HSE06 gives Pb on Mo's site in 2H-MoSe2 (P63/mmc) (remark: this charge state isn't settled) a closest lead–selenium distance, charge state 0 of 2.71 Å, a Pb dopant offset from the lattice site at q = 0 of 0.07 Å, a closest lead–selenium distance, charge state -1 of 2.68 Å, a Pb dopant offset from the lattice site at q = -1 of 0.14 Å, a closest lead–selenium distance, charge state -2 of 2.69 Å and a Pb dopant offset from the lattice site at q = -2 of 0.19 Å.